Computed values

crystal & case & theory & remark & result \\
\hline
cubic boron arsenide & Fe$_{B}$ defect & HSE06 & this method missed its lab check on levels & E$_{ZPL}$ (electron capture, initial charge 0) 0.94 eV; Franck–Condon relaxation energy on electron trapping by the 0 charge state 0.11 eV; average phonon energy ⟨ħω⟩ for electron trapping at a defect of charge 0 70 meV; lower bound on the Huang–Rhys factor S for electron capture in charge state 0 1.5; classical nonradiative multiphonon (NMP) barrier for electron capture in charge state 0 1.61 eV; photoluminescence peak energy for radiative recombination of a conduction-band electron with the defect in charge state 0 0.84 eV \\
single adsorbed Mo atom on Mo(110) surface-alloyed with Al to 25% of the top layer & - & transition-state theory on PBEsol with r2SCAN+rVV10's prefactor & not checked against measurements; the added element's arrangement is assumed & surface-diffusion hop rate per path, lowest-barrier direction, 25 °C 1.6e-11 s⁻¹; surface-diffusion hop rate per path, lowest-barrier direction, 100 °C 7.7e-07 s⁻¹; surface-diffusion hop rate per path, lowest-barrier direction, 250 °C 0.17 s⁻¹; surface-diffusion hop rate per path, lowest-barrier direction, 400 °C 150 s⁻¹ \\